Computed values

[transition-state theory on optB88-vdW//r2SCAN+rVV10] clean Cu(111), reaction [C6H6N]* + HfCp2Me2 → Me* + [C6H6N]Hf(C5H5)2Me (HfCp2Me2 = bis(cyclopentadienyl)dimethylhafnium) at a full inhibitor layer of aniline (bound by aniline → C6H6N* + ½ H2; 5.4 per nm²), surface cell area 1.48 nm², p = 10 Pa (remark: not checked against measurements; a surface atom is drawn up, over an unknown barrier; with estimated vibrations): Arrhenius activation energy of desorption of the gaseous product (250 °C) = 1.64 eV, log10 of the rate constant of desorption of the gaseous product in s⁻¹ (250 °C) = 3.1
[transition-state theory on HSE06-D3(BJ)//r2SCAN+rVV10] hydroxylated monoclinic ZrO2(-111) facet bearing 4.5 bridging OH groups per square nanometer, reaction O-H* + MoO2(acac)2 → O-MoO2(acac)* + Hacac (MoO2(acac)2 = bis(acetylacetonato)dioxomolybdenum), surface cell area 1.33 nm², p = 10 Pa (remark: not checked against measurements; with estimated vibrations): Arrhenius activation energy of desorption of the gaseous product (250 °C) = 0.82 eV, log10 of the rate constant of desorption of the gaseous product in s⁻¹ (250 °C) = 9.2
[transition-state theory on optB88-vdW//r2SCAN+rVV10] Si(100)-(2×1), with one NH2 and one H on each dimer, and every NH2 on the same side of the row, reaction N-H* + HfCl4 → N-HfCl3* + HCl at a full inhibitor layer of butanethiol (bound by BuSH + NH2* → C4H9S* + NH3; 3.4 per nm²), less one molecule per cell,, 1.18 nm² cell, gas at 10 Pa (remark: not checked against measurements; with estimated vibrations): Arrhenius activation energy of desorption of the gaseous product (250 °C) = 0.30 eV, log10 of the rate constant of desorption of the gaseous product in s⁻¹ (250 °C) = 11.7
[transition-state theory on HSE06-D3(BJ)//r2SCAN+rVV10] amorphous TiO2 (4.1 OH per nm²) after chemisorption of molybdenocene dihydride (MoCp2H2) as O-MoH(C5H5)2* at O-H* sites with release of H2, reaction MoH(C5H5)2* + H2 → MoH2(C5H5)2* + H* (with that H on an atom that held the fragment, and then MoC10H12 leaves to the gas), surface cell area 1.46 nm², p = 10 Pa (remark: not checked against measurements; one patch of a glass that a learned potential made; with estimated vibrations): Arrhenius activation energy of desorption of the gaseous product (250 °C) = 1.38 eV, log10 of the rate constant of desorption of the gaseous product in s⁻¹ (250 °C) = 4.8
[transition-state theory on HSE06-D3(BJ)//r2SCAN+rVV10] amorphous MoO3 with an OH density of 4.1 nm⁻², as a model of native Mo oxide, reaction O-H* + Hf(NMe2)4 → O-Hf(NMe2)3* + HNMe2 (Hf(NMe2)4 = tetrakis(dimethylamido)hafnium) at a full inhibitor layer of bis(dimethylamino)dimethylsilane (bound by SiMe2(NMe2)2 + H* → SiC4H12N* + C2H7N; 2.0 per nm²), surface cell area 1.46 nm², p = 10 Pa (remark: not checked against measurements; one patch of a glass that a learned potential made; with estimated vibrations): Arrhenius activation energy of desorption of the gaseous product (250 °C) = 0.72 eV, log10 of the rate constant of desorption of the gaseous product in s⁻¹ (250 °C) = 11.8
[transition-state theory on optB88-vdW//r2SCAN+rVV10] Si0.5Ge0.5(100)-(2×1), with one H on each dimer atom, reaction Ru(dmbd)(CO)3 → Ru(dmbd)(CO)2* + CO (Ru(dmbd)(CO)3 = tricarbonyl(2,3-dimethylbutadiene)ruthenium), 1.22 nm² cell, gas at 10 Pa (remark: not checked against measurements; one random arrangement of the alloy; with estimated vibrations): Arrhenius activation energy of desorption of the gaseous product (250 °C) = 0.11 eV, log10 of the rate constant of desorption of the gaseous product in s⁻¹ (250 °C) = 11.4
[transition-state theory on ωB97M-V//r2SCAN+rVV10] amorphous SiO2 with 4.1 OH per nm², reaction [C8H17O3P]H* + Hf(NMe2)4 → [C8H17O3P]Hf(NMe2)3* + HNMe2 (Hf(NMe2)4 = tetrakis(dimethylamido)hafnium) at a full inhibitor layer of octylphosphonic acid (bound by OctPO3H2 + OH* → PC8H18O3* + H2O; 4.1 per nm²), less one molecule per cell,, 1.45 nm² cell, gas at 10 Pa (remark: not checked against measurements; one patch of a glass that a learned potential made; the reference layer relaxed to a lower form; the separated products may be too high; the slab has a lower form; with estimated vibrations): Arrhenius activation energy of desorption of the gaseous product (250 °C) = 0.58 eV, log10 of the rate constant of desorption of the gaseous product in s⁻¹ (250 °C) = 8.9
[transition-state theory on rev-vdW-DF2//r2SCAN+rVV10] bare Pt(111), reaction C2H3O2* + H2O → AcOH + OH* at a full inhibitor layer of acetic acid (bound by AcOH → C2H3O2* + ½ H2; 7.2 per nm²), 1.67 nm² cell, gas at 10 Pa (remark: r2SCAN+rVV10 missed its lab check on layers' densities and losses): Arrhenius activation energy of desorption of the gaseous product (250 °C) = 1.00 eV, log10 of the rate constant of desorption of the gaseous product in s⁻¹ (250 °C) = 7.4
[transition-state theory on r2SCAN+rVV10] clean Ru(0001), reaction C4H7O2* + H2O → nPrCOOH + OH* at a full inhibitor layer of butanoic acid (bound by nPrCOOH → C4H7O2* + ½ H2; 6.3 per nm²), surface cell area 1.57 nm², p = 10 Pa (remark: this method missed its lab check on layers' densities and losses): Arrhenius activation energy of desorption of the gaseous product (250 °C) = 1.42 eV, log10 of the prefactor of desorption of the gaseous product in s⁻¹ (250 °C) = 20.2, log10 of the rate constant of desorption of the gaseous product in s⁻¹ (250 °C) = 6.5
[transition-state theory on optB88-vdW//r2SCAN+rVV10] pristine TiN(100), reaction [C4H9S]* + ZnEt2 → Et* + [C4H9S]ZnEt (ZnEt2 = diethylzinc) at a full inhibitor layer of butanethiol (bound by BuSH → C4H9S* + ½ H2; 5.6 per nm²), surface cell area 1.78 nm², p = 10 Pa (remark: not checked against measurements; in the adsorbed product the ligand only bridges to the surface; other bonds change too; the reference layer relaxed to a lower form; with estimated vibrations): Arrhenius activation energy of desorption of the gaseous product (250 °C) = 0.97 eV, log10 of the rate constant of desorption of the gaseous product in s⁻¹ (250 °C) = 8.2
[transition-state theory on HSE06-D3(BJ)//r2SCAN+rVV10] (-111) facet of monoclinic HfO2 bearing 2.3 terminal and 2.3 bridging hydroxyl (OH) groups per square nanometer, reaction Mo(CO)6 → Mo(CO)5* + CO, surface cell area 1.31 nm², p = 10 Pa (remark: not checked against measurements; with estimated vibrations): Arrhenius activation energy of desorption of the gaseous product (250 °C) = 0.57 eV, log10 of the rate constant of desorption of the gaseous product in s⁻¹ (250 °C) = 10.3
[transition-state theory on r2SCAN+rVV10] hydroxylated rutile SnO2(110) (4.7 terminal and 4.7 bridging OH per nm²), reaction O-H* + RuCp2 → O-Ru(C5H5)* + CpH (RuCp2 = bis(cyclopentadienyl)ruthenium), surface cell area 1.29 nm², p = 10 Pa (remark: not checked against measurements; other bonds change too; sensitive to the slab's thickness): Arrhenius activation energy of desorption of the gaseous product (250 °C) = 1.21 eV, log10 of the prefactor of desorption of the gaseous product in s⁻¹ (250 °C) = 18.1, log10 of the rate constant of desorption of the gaseous product in s⁻¹ (250 °C) = 6.4
[transition-state theory on rev-vdW-DF2//r2SCAN+rVV10] a-Si3N4 surface at coverages of 4.3 nm⁻² for F and 4.3 nm⁻² for NH, reaction N-H* + Hf(MeCp)2Me(OMe) → N-Hf(MeCp)2Me* + MeOH (Hf(MeCp)2Me(OMe) = methoxo(methyl)bis(methylcyclopentadienyl)hafnium), surface cell area 1.16 nm², p = 10 Pa (remark: not checked against measurements; its edge-sharing tetrahedra may be unusually reactive; one patch of a glass that a learned potential made; the slab has a lower form; with estimated vibrations): Arrhenius activation energy of desorption of the gaseous product (250 °C) = 0.47 eV, log10 of the rate constant of desorption of the gaseous product in s⁻¹ (250 °C) = 11.7
[transition-state theory on rev-vdW-DF2//r2SCAN+rVV10] fully OH-covered 4H-SiC(0001) with one OH on each top Si site, reaction Mo(PhEt)2 → Mo(PhEt)* + PhEt (Mo(PhEt)2 = bis(ethylbenzene)molybdenum), surface cell area 0.98 nm², p = 10 Pa (remark: not checked against measurements; on the hexagonally stacked one of this polytype's two terraces; the path was followed in a higher electronic state): Arrhenius activation energy of desorption of the gaseous product (250 °C) = 0.50 eV, log10 of the rate constant of desorption of the gaseous product in s⁻¹ (250 °C) = 12.4
[transition-state theory on rev-vdW-DF2//r2SCAN+rVV10] OH-terminated hexagonal La2O3(0001) at a coverage of 10.0 OH nm⁻², reaction Ru(dmbd)(CO)3 → Ru(dmbd)(CO)2* + CO (Ru(dmbd)(CO)3 = tricarbonyl(2,3-dimethylbutadiene)ruthenium), surface cell area 1.20 nm², p = 10 Pa (remark: not checked against measurements; the slab has a lower form; the surface has many forms, and lower ones may exist): Arrhenius activation energy of desorption of the gaseous product (250 °C) = 0.12 eV, log10 of the rate constant of desorption of the gaseous product in s⁻¹ (250 °C) = 12.7
[transition-state theory on r2SCAN+rVV10] clean Mo(110), reaction C8H17S* + H2 → OctSH + H* at a full inhibitor layer of 1-octanethiol (bound by OctSH → C8H17S* + ½ H2; 5.9 per nm²), surface cell area 1.54 nm², p = 10 Pa (remark: this method missed its lab check on layers' densities and losses): Arrhenius activation energy of desorption of the gaseous product (250 °C) = 2.57 eV, log10 of the prefactor of desorption of the gaseous product in s⁻¹ (250 °C) = 21.3, log10 of the rate constant of desorption of the gaseous product in s⁻¹ (250 °C) = -3.5
[transition-state theory on rev-vdW-DF2//r2SCAN+rVV10] amorphous WO3 with 4.1 OH per nm² (a model of tungsten's native oxide), carrying the product of O-H* + Mo(cht)(CO)3 → O-Mo(CO)3(cht·H)*, reaction Mo(CO)3(cht·H)* + H2 → MoH(CO)3* + cht·H2, surface cell area 1.46 nm², p = 10 Pa (remark: not checked against measurements; one patch of a glass that a learned potential made; other bonds change too; the precursor's own reaction is doubtful): Arrhenius activation energy of desorption of the gaseous product (250 °C) = 0.74 eV, log10 of the rate constant of desorption of the gaseous product in s⁻¹ (250 °C) = 11.4
[transition-state theory on optB88-vdW//r2SCAN+rVV10] non-crystalline Al2O3 with an areal fluorine density of 7.2 atoms nm⁻², reaction [C6H6N]H* + Hf(NMe2)4 → [C6H6N]Hf(NMe2)3* + HNMe2 (Hf(NMe2)4 = tetrakis(dimethylamido)hafnium) at a full inhibitor layer of aniline (bound by aniline → aniline*; 0.9 per nm²), surface cell area 1.11 nm², p = 10 Pa (remark: not checked against measurements; one patch of a glass that a learned potential made; the slab has a lower form; with estimated vibrations): Arrhenius activation energy of desorption of the gaseous product (250 °C) = 1.00 eV, log10 of the rate constant of desorption of the gaseous product in s⁻¹ (250 °C) = 6.6
[transition-state theory on r2SCAN+rVV10] amorphous InGaZnO4 with 6.9 OH per nm², reaction Ru(PhEt)(Et-chd) → Ru(PhEt)* + Et-chd (Ru(PhEt)(Et-chd) = (1-ethyl-1,4-cyclohexadiene)(ethylbenzene)ruthenium), 1.16 nm² cell, gas at 10 Pa (remark: not checked against measurements; one patch of a glass that a learned potential made; the slab has a lower form; with estimated vibrations): Arrhenius activation energy of desorption of the gaseous product (250 °C) = 0.77 eV, log10 of the prefactor of desorption of the gaseous product in s⁻¹ (250 °C) = 14.4, log10 of the rate constant of desorption of the gaseous product in s⁻¹ (250 °C) = 7.0
[transition-state theory on rev-vdW-DF2//r2SCAN+rVV10] wurtzite CoO(0001) with 5.7 bridging OH per nm² (a model of cobalt's native oxide), carrying the product of Mo(CO)6 → Mo(CO)5* + CO, reaction Mo(CO)5* + H2 → Mo(CO)4(H2)* + CO, surface cell area 1.40 nm², p = 10 Pa (remark: not checked against measurements; this method nearly closes the oxide's gap): Arrhenius activation energy of desorption of the gaseous product (250 °C) = 0.83 eV, log10 of the rate constant of desorption of the gaseous product in s⁻¹ (250 °C) = 8.2
[transition-state theory on optB88-vdW//r2SCAN+rVV10] hydroxylated w-ZnO(0001) with 5.6 bridging OH nm⁻², reaction O-H* + Ru(EtCp)2 → O-Ru(EtCp)* + EtCpH (Ru(EtCp)2 = bis(ethylcyclopentadienyl)ruthenium), surface cell area 1.08 nm², p = 10 Pa (remark: not checked against measurements; the polar slab has an unscreened field): Arrhenius activation energy of desorption of the gaseous product (250 °C) = 1.04 eV, log10 of the rate constant of desorption of the gaseous product in s⁻¹ (250 °C) = 8.6
[transition-state theory on optB88-vdW//r2SCAN+rVV10] model ruthenium native oxide, disordered RuO2 on Ru(0001), OH density 3.8 per nm², reaction C3H9OSi* + H2 → C3H10OSi + H* at a full inhibitor layer of (dimethylamino)trimethylsilane (bound by SiMe3(NMe2) + H* → SiC3H9* + C2H7N; 2.5 per nm²), surface cell area 1.57 nm², p = 10 Pa (remark: r2SCAN+rVV10 missed its lab check on layers' densities and losses; its electronic state is in doubt; one patch of a glass that a learned potential made; with estimated vibrations): Arrhenius activation energy of desorption of the gaseous product (250 °C) = 1.39 eV, log10 of the rate constant of desorption of the gaseous product in s⁻¹ (250 °C) = 5.0
[transition-state theory on rev-vdW-DF2//r2SCAN+rVV10] bare C54-TiSi2(001), reaction C2H3O2* + H2 → AcOH + H* at a full inhibitor layer of acetic acid (bound by AcOH → C2H3O2* + H*; 3.2 per nm²), 1.57 nm² cell, gas at 10 Pa (remark: r2SCAN+rVV10 missed its lab check on layers' densities and losses; other bonds change too; the slab has a lower form): Arrhenius activation energy of desorption of the gaseous product (250 °C) = 0.75 eV, log10 of the rate constant of desorption of the gaseous product in s⁻¹ (250 °C) = 10.6